Relaxed structures from a DFT study of Si on As's site at the Al core of the 30° Shockley partial in AlAs (F-43m)

They can include metastable forms and reference structures, such as a clean host or a free molecule. Learned potentials proposed many of the starting structures, and made any amorphous part.

The defect in the dipole's cell (Al288As287Si, charge +1), relaxed in r2SCAN:
576
Lattice="21.4726 -19.6914 0.9582 20.3661 19.6914 -0.876 0 0 16.0645" pbc="T T T"
As 12.512 9.412 -0.371
Al 14.847 10.225 -0.253
Al 28.767 10.236 -0.314
As 17.216 6.142 -0.199
As 24.185 6.133 -0.166
Al 19.539 6.952 -0.166
Al 26.492 6.956 -0.226
As 19.511 9.41 -0.186
As 26.462 9.41 -0.233
Al 21.831 10.225 -0.181
As 14.873 12.692 -0.233
As 21.832 12.684 -0.151
Al 17.206 13.506 -0.16
Al 24.145 13.501 -0.18
As 21.946 2.856 -0.079
Al 17.286 3.687 -0.13
Al 24.255 3.676 -0.103
As 17.27 15.97 -0.076
As 24.168 15.959 -0.107
Al 19.606 16.804 -0.051
Al 15.239 0.416 0.045
Al 29.135 0.438 0.042
As 12.993 -0.461 0.129
As 19.768 -0.414 0.06
Al 22.079 0.4 0.052
Al 19.906 -2.869 0.174
Al 13.016 -2.924 0.281
Al 26.928 -2.859 0.256
As 29.341 -6.96 0.393
As 31.689 -3.624 0.386
Al 10.743 -6.307 0.462
Al 31.672 -6.104 0.48
As 10.778 -3.896 0.468
As 8.401 -7.014 0.591
Al 6.101 -2.9 0.706
Al 34.041 -2.878 0.78
As 6.147 -0.428 0.846
Al 3.908 0.444 0.95
As 34.331 -0.41 1.086
As 41.272 -0.422 1.056
Al 38.977 0.416 1.111
As 4.235 2.886 1.2
Al 6.596 3.684 1.27
Al 34.603 3.793 1.426
As 6.652 6.144 1.374
As 34.6 6.228 1.491
Al 32.237 0.657 1.591
As 32.295 3.055 1.628
Al 8.999 6.929 1.558
Al 11.345 10.253 1.616
As 11.44 2.817 1.667
As 13.706 6.136 1.714
Al 29.95 7.01 1.659
As 29.94 9.453 1.678
As 9.595 -0.614 1.754
Al 13.764 3.677 1.79
Al 27.705 3.703 1.829
As 20.705 6.134 1.85
As 27.657 6.159 1.779
Al 23.021 6.95 1.839
Al 16.037 6.953 1.795
As 16.02 9.414 1.768
As 22.99 9.407 1.824
Al 18.348 10.227 1.82
Al 25.302 10.223 1.783
As 18.362 12.689 1.849
As 25.296 12.678 1.811
As 18.458 2.861 1.901
As 25.417 2.856 1.91
Al 20.775 3.677 1.915
Al 20.686 13.507 1.867
As 20.738 15.969 1.948
Al 23.059 16.804 1.928
Al 25.586 0.398 2.038
As 16.307 -0.415 2.107
As 23.274 -0.419 2.061
Si 30.219 -0.422 2.121
Al 11.786 0.403 2.056
Al 18.611 0.409 2.064
As 18.764 -16.813 2.187
Al 21.083 -15.983 2.156
As 21.145 -13.524 2.239
As 21.087 -3.687 2.189
Al 16.44 -2.871 2.213
Al 23.406 -2.874 2.197
Al 16.546 -12.671 2.292
Al 23.469 -12.706 2.251
As 16.538 -10.221 2.325
As 23.492 -10.246 2.283
Al 18.853 -9.412 2.282
Al 25.82 -9.433 2.33
As 18.827 -6.957 2.268
As 25.814 -6.973 2.305
Al 14.182 -6.163 2.348
Al 21.145 -6.144 2.254
As 14.141 -3.705 2.308
As 28.124 -3.695 2.292
Al 30.459 -2.826 2.349
Al 28.142 -6.151 2.377
Al 9.563 -3.015 2.394
As 30.494 -10.284 2.475
Al 11.893 -9.446 2.458
As 11.88 -7 2.493
As 32.834 -6.959 2.525
Al 7.238 -6.205 2.609
Al 35.174 -6.169 2.722
As 7.253 -3.755 2.664
Al 7.498 0.415 2.733
As 35.224 -3.697 2.797
Al 37.58 -2.892 2.892
As 2.839 -0.423 2.967
Al 0.55 0.421 3.021
As 37.771 -0.426 3.09
Al 35.498 0.452 3.129
As 7.819 2.823 3.264
As 35.677 2.899 3.415
Al 33.437 7 3.525
Al 10.189 3.589 3.608
Al 31.08 3.797 3.648
As 10.181 6.072 3.595
As 12.512 9.41 3.648
As 31.114 6.23 3.656
Al 12.511 6.934 3.7
Al 28.775 10.249 3.697
As 14.944 2.855 3.838
As 17.211 6.133 3.818
As 24.187 6.138 3.847
Al 26.491 6.968 3.79
As 19.513 9.408 3.83
As 26.467 9.422 3.782
Al 14.844 10.231 3.764
Al 21.834 10.226 3.836
As 14.864 12.701 3.784
Al 24.161 13.51 3.835
As 21.946 2.857 3.932
As 28.832 2.905 3.861
Al 17.276 3.675 3.89
Al 24.25 3.68 3.907
Al 19.536 6.948 3.851
As 21.845 12.688 3.864
Al 17.199 13.508 3.856
As 17.253 15.972 3.94
As 24.216 15.975 3.907
Al 28.997 0.449 4.003
Al 19.587 16.801 3.964
As 19.798 -0.419 4.065
As 26.713 -0.419 4.092
Al 15.085 0.408 4.082
Al 22.097 0.402 4.051
As 22.222 -16.811 4.16
Al 17.629 -15.975 4.211
Al 24.554 -15.983 4.174
As 17.61 -3.696 4.217
As 24.585 -3.694 4.227
Al 19.917 -2.874 4.187
As 12.748 -0.429 4.192
As 17.673 -13.517 4.289
As 24.625 -13.525 4.263
Al 19.991 -12.697 4.255
Al 26.959 -12.713 4.331
As 20.003 -10.239 4.288
Al 15.376 -9.425 4.346
Al 22.325 -9.423 4.287
As 15.354 -6.974 4.34
As 22.309 -6.964 4.271
Al 17.664 -6.151 4.279
Al 24.634 -6.153 4.298
Al 12.958 -2.883 4.301
Al 26.911 -2.874 4.256
As 13.068 -10.253 4.434
As 26.992 -10.25 4.351
As 29.336 -6.964 4.411
As 31.687 -3.645 4.423
Al 29.327 -9.438 4.46
Al 10.688 -6.146 4.485
Al 31.669 -6.124 4.513
As 10.645 -3.657 4.498
As 8.393 -6.991 4.605
Al 6.174 -2.899 4.718
Al 34.036 -2.898 4.807
As 6.434 -0.434 4.812
Al 4.093 0.412 4.936
As 34.289 -0.421 5.116
As 41.196 -0.423 5.074
Al 38.903 0.42 5.133
As 4.266 2.869 5.207
Al 6.615 3.674 5.269
As 6.662 6.137 5.378
Al 32.186 0.645 5.536
Al 34.582 3.766 5.459
As 34.584 6.206 5.52
As 32.255 3.028 5.649
Al 9.004 6.928 5.568
Al 11.347 10.248 5.636
As 11.397 2.787 5.708
As 13.695 6.117 5.735
Al 29.942 7.013 5.68
As 29.937 9.455 5.689
Al 13.742 3.652 5.816
As 27.646 6.171 5.8
Al 16.03 6.943 5.811
As 16.017 9.407 5.78
As 22.989 9.404 5.84
Al 18.346 10.223 5.834
Al 25.301 10.218 5.801
As 25.292 12.672 5.833
As 18.464 2.86 5.914
As 25.396 2.86 5.928
Al 20.779 3.676 5.931
Al 27.677 3.721 5.859
As 20.707 6.132 5.865
Al 23.022 6.947 5.856
As 18.364 12.686 5.859
Al 20.688 13.507 5.877
Al 23.063 16.809 5.927
Al 18.625 0.407 6.048
As 20.743 15.97 5.951
As 16.328 -0.422 6.06
As 23.23 -0.426 6.086
As 30.138 -0.428 6.09
Al 25.523 0.403 6.063
As 18.745 -16.814 6.209
Al 21.069 -15.982 6.175
As 21.078 -3.694 6.211
Al 16.44 -2.877 6.213
Al 23.394 -2.88 6.215
As 21.138 -13.523 6.256
Al 16.533 -12.683 6.314
Al 23.462 -12.7 6.269
As 16.529 -10.231 6.348
As 23.489 -10.241 6.299
Al 18.846 -9.419 6.302
Al 25.819 -9.431 6.348
As 18.82 -6.963 6.291
As 25.813 -6.969 6.322
Al 14.185 -6.17 6.348
Al 21.138 -6.15 6.274
As 14.142 -3.714 6.285
As 28.106 -3.687 6.31
Al 11.659 0.389 6.275
Al 11.892 -9.452 6.441
As 11.882 -7.008 6.438
Al 28.143 -6.154 6.396
Al 30.443 -2.878 6.373
As 30.496 -10.286 6.49
As 32.838 -6.966 6.551
Al 7.234 -6.217 6.638
Al 9.537 -3.012 6.631
Al 35.173 -6.159 6.745
As 7.231 -3.771 6.718
As 35.215 -3.684 6.833
Al 37.572 -2.885 6.913
As 2.861 -0.415 6.908
Al 0.562 0.421 6.982
Al 7.369 0.439 6.955
As 37.717 -0.418 7.12
Al 35.422 0.448 7.233
As 9.541 -0.606 7.255
As 7.781 2.858 7.301
As 35.653 2.895 7.452
Al 10.167 3.606 7.639
As 10.174 6.084 7.614
Al 33.422 7.014 7.551
Al 31.078 3.785 7.7
As 31.104 6.224 7.668
Al 12.509 6.935 7.718
As 12.514 9.41 7.666
Al 28.767 10.234 7.715
As 17.217 6.14 7.832
Al 26.486 6.961 7.82
As 19.512 9.409 7.846
As 26.46 9.413 7.803
Al 14.848 10.228 7.777
As 14.873 12.697 7.794
As 14.968 2.856 7.851
As 28.827 2.889 7.859
Al 17.288 3.685 7.903
Al 24.247 3.677 7.937
As 24.182 6.133 7.868
Al 19.541 6.951 7.866
Al 21.832 10.223 7.852
As 21.833 12.682 7.88
Al 17.207 13.509 7.868
Al 24.146 13.5 7.852
As 17.27 15.973 7.946
As 24.169 15.958 7.923
Al 28.953 0.443 8.047
As 21.941 2.854 7.956
Al 19.605 16.806 7.974
As 19.76 -0.417 8.091
As 26.682 -0.425 8.082
Al 15.242 0.415 8.078
Al 22.068 0.399 8.082
As 22.228 -16.812 8.165
Al 17.607 -15.981 8.233
Al 24.561 -15.985 8.176
As 17.591 -3.69 8.236
As 24.576 -3.698 8.243
Al 19.902 -2.872 8.206
As 12.996 -0.462 8.161
As 17.666 -13.522 8.308
As 24.628 -13.527 8.27
Al 19.985 -12.702 8.273
Al 26.965 -12.723 8.34
As 20.002 -10.243 8.305
Al 22.323 -9.427 8.305
As 22.307 -6.969 8.288
Al 24.631 -6.157 8.316
Al 17.652 -6.147 8.297
Al 13.017 -2.924 8.313
Al 26.897 -2.877 8.285
As 26.994 -10.256 8.365
Al 15.364 -9.42 8.364
As 15.338 -6.965 8.359
As 29.336 -6.964 8.429
As 31.688 -3.622 8.443
As 13.047 -10.227 8.451
Al 29.328 -9.441 8.475
Al 10.743 -6.308 8.493
Al 31.667 -6.111 8.526
As 10.779 -3.897 8.5
As 8.401 -7.016 8.62
Al 6.102 -2.901 8.737
Al 34.041 -2.829 8.845
As 6.149 -0.429 8.875
Al 3.91 0.444 8.977
As 41.254 -0.419 9.069
Al 38.951 0.415 9.121
As 34.18 -0.371 9.196
As 4.237 2.886 9.23
Al 6.598 3.685 9.302
As 6.654 6.145 9.406
Al 34.536 3.761 9.494
As 34.583 6.205 9.534
Al 9 6.93 9.591
As 11.441 2.816 9.699
As 32.231 3.021 9.667
As 13.708 6.133 9.747
Al 29.945 7.015 9.698
As 29.937 9.457 9.707
Al 11.346 10.254 9.651
As 9.596 -0.615 9.787
Al 13.765 3.675 9.822
As 27.656 6.15 9.816
Al 16.039 6.953 9.826
As 16.021 9.414 9.796
Al 25.302 10.225 9.82
As 25.296 12.679 9.845
As 18.459 2.861 9.935
Al 27.708 3.692 9.897
As 20.706 6.133 9.884
Al 23.021 6.949 9.877
As 22.99 9.407 9.858
Al 18.349 10.228 9.85
As 18.363 12.69 9.878
Al 20.686 13.509 9.897
As 30.07 -0.438 10.024
As 25.413 2.857 9.951
Al 20.776 3.676 9.953
As 20.738 15.971 9.974
Al 23.058 16.805 9.957
As 16.31 -0.415 10.141
As 23.246 -0.425 10.1
Al 11.787 0.402 10.088
Al 18.614 0.408 10.101
Al 25.544 0.401 10.09
As 18.753 -16.817 10.216
Al 21.073 -15.985 10.185
As 21.078 -3.693 10.223
Al 16.441 -2.872 10.247
Al 23.395 -2.879 10.234
As 21.141 -13.526 10.27
Al 16.528 -12.683 10.33
Al 23.466 -12.708 10.283
As 23.489 -10.248 10.315
Al 18.845 -9.419 10.315
As 18.822 -6.963 10.302
As 25.808 -6.975 10.338
Al 21.139 -6.149 10.288
As 14.141 -3.705 10.341
As 28.091 -3.699 10.328
Al 32.202 0.67 10.34
As 16.53 -10.231 10.358
Al 25.817 -9.436 10.363
Al 14.181 -6.163 10.381
Al 28.136 -6.158 10.414
Al 9.563 -3.016 10.426
Al 30.411 -2.848 10.374
As 30.495 -10.284 10.508
Al 11.892 -9.446 10.492
As 11.88 -7 10.525
As 32.84 -6.957 10.561
Al 7.239 -6.206 10.641
As 7.253 -3.756 10.696
Al 35.181 -6.165 10.752
As 35.24 -3.699 10.828
Al 7.497 0.414 10.764
Al 37.593 -2.887 10.921
As 2.838 -0.422 10.99
Al 0.548 0.422 11.035
As 37.81 -0.429 11.112
Al 35.513 0.385 11.186
As 7.818 2.822 11.296
As 35.665 2.862 11.449
Al 10.188 3.588 11.64
As 10.181 6.071 11.628
Al 33.43 7.006 11.563
Al 31.136 3.827 11.717
As 31.103 6.259 11.695
Al 12.512 6.932 11.732
As 12.514 9.407 11.679
Al 28.775 10.25 11.731
Al 26.497 6.964 11.829
As 26.468 9.42 11.816
Al 14.847 10.227 11.793
As 14.87 12.694 11.811
As 14.945 2.855 11.871
As 28.888 2.86 11.883
Al 17.276 3.675 11.924
As 17.211 6.134 11.85
As 24.19 6.136 11.884
Al 19.536 6.95 11.884
As 19.512 9.41 11.862
Al 21.833 10.228 11.868
As 21.843 12.691 11.896
Al 17.203 13.506 11.887
Al 24.16 13.513 11.868
As 24.213 15.977 11.939
As 21.95 2.857 11.971
Al 24.257 3.678 11.954
As 17.262 15.968 11.969
Al 19.592 16.802 11.994
As 19.802 -0.418 12.105
As 26.696 -0.424 12.122
Al 15.086 0.408 12.116
Al 22.102 0.403 12.102
Al 28.996 0.384 12.072
As 22.222 -16.81 12.184
Al 17.603 -15.986 12.239
Al 24.554 -15.982 12.202
Al 19.917 -2.873 12.224
As 12.748 -0.429 12.225
As 17.67 -13.524 12.32
As 24.627 -13.523 12.293
Al 19.987 -12.701 12.286
As 20.002 -10.241 12.32
Al 22.323 -9.425 12.32
As 22.307 -6.967 12.304
Al 24.632 -6.156 12.334
Al 17.664 -6.149 12.312
As 17.61 -3.694 12.251
As 24.576 -3.698 12.262
Al 12.958 -2.882 12.333
Al 26.898 -2.874 12.308
Al 26.961 -12.71 12.362
As 26.995 -10.245 12.383
Al 15.376 -9.422 12.379
As 15.355 -6.971 12.373
As 29.345 -6.953 12.443
As 31.705 -3.594 12.436
As 13.07 -10.247 12.467
Al 29.331 -9.43 12.492
Al 10.688 -6.145 12.517
Al 31.674 -6.088 12.533
As 10.644 -3.655 12.531
As 8.393 -6.99 12.637
Al 6.172 -2.899 12.749
Al 34.085 -2.861 12.84
As 6.43 -0.433 12.844
Al 32.283 0.665 12.941
Al 4.088 0.413 12.966
As 41.227 -0.425 13.099
Al 38.943 0.419 13.149
As 34.435 -0.443 13.23
As 4.264 2.869 13.237
Al 6.613 3.674 13.3
As 6.662 6.138 13.41
Al 34.574 3.772 13.481
As 34.599 6.215 13.548
Al 9.004 6.93 13.599
As 11.396 2.787 13.74
As 32.292 3.004 13.69
Al 29.944 7.025 13.717
As 29.936 9.465 13.727
Al 11.347 10.254 13.661
Al 13.741 3.652 13.848
As 13.695 6.117 13.767
As 27.659 6.151 13.827
Al 16.029 6.943 13.843
As 16.017 9.407 13.813
Al 25.302 10.219 13.833
As 18.463 2.862 13.948
Al 27.72 3.691 13.879
As 20.707 6.134 13.898
Al 23.023 6.949 13.889
As 22.989 9.405 13.872
Al 18.345 10.224 13.867
As 18.363 12.687 13.894
As 25.291 12.673 13.865
Al 20.686 13.509 13.911
As 25.422 2.857 13.965
Al 20.779 3.678 13.965
As 20.741 15.971 13.986
Al 23.061 16.81 13.962
As 16.328 -0.421 14.094
As 23.26 -0.42 14.132
As 30.299 -0.35 14.064
Al 18.626 0.409 14.085
Al 25.566 0.4 14.127
As 18.754 -16.811 14.228
Al 21.072 -15.979 14.201
As 21.084 -3.689 14.246
Al 16.441 -2.875 14.246
As 21.143 -13.52 14.285
Al 16.54 -12.676 14.343
Al 23.466 -12.696 14.3
As 23.494 -10.237 14.331
Al 18.851 -9.413 14.334
As 18.825 -6.958 14.323
Al 21.142 -6.145 14.308
As 14.142 -3.711 14.318
As 28.131 -3.667 14.338
Al 23.401 -2.875 14.255
Al 11.658 0.389 14.306
As 16.536 -10.224 14.38
Al 25.824 -9.423 14.38
As 25.823 -6.96 14.354
Al 14.186 -6.167 14.38
Al 28.154 -6.134 14.427
Al 30.457 -2.793 14.378
As 30.496 -10.284 14.52
Al 11.893 -9.446 14.473
As 11.883 -7.003 14.471
As 32.839 -6.959 14.568
Al 7.233 -6.217 14.671
Al 9.536 -3.011 14.664
Al 35.181 -6.174 14.773
As 7.23 -3.771 14.751
As 35.24 -3.71 14.856
Al 37.589 -2.888 14.945
As 2.864 -0.414 14.944
Al 0.567 0.422 15.02
Al 7.365 0.439 14.987
As 37.826 -0.43 15.16
Al 35.561 0.451 15.212
As 9.539 -0.606 15.287
As 7.779 2.858 15.333
As 35.693 2.903 15.461
As 10.172 6.084 15.646
Al 33.433 7.026 15.568
Al 10.165 3.606 15.67
Al 31.116 3.792 15.686
As 31.12 6.232 15.701
Al 12.507 6.937 15.748
As 14.966 2.857 15.883
As 28.87 2.888 15.891
As 26.8 -0.403 16.124
As 22.228 -16.81 16.196
Al 24.561 -15.984 16.208
Al 17.633 -15.972 16.258
As 17.682 -13.513 16.336
As 24.629 -13.525 16.301
Al 19.997 -12.694 16.303
As 20.011 -10.236 16.336
Al 22.331 -9.419 16.337
As 22.318 -6.96 16.32
Al 17.655 -6.143 16.329
Al 24.643 -6.144 16.348
As 17.594 -3.686 16.268
As 24.6 -3.685 16.276
Al 26.966 -12.721 16.372
As 26.996 -10.253 16.397
Al 15.369 -9.413 16.394
As 15.341 -6.959 16.391
As 13.052 -10.217 16.482
Al 29.33 -9.436 16.505
